Computed values

With r2SCAN, we obtain for KLaZr2O6 in I-42m a harmonic average of the effective mass of holes over crystal directions of 1.354 m_e.
With LDA, we obtain for RbKAl2F8 in Cmmm (remark: doubtful) a harmonic average of the effective mass of holes over crystal directions of 3.247 m_e.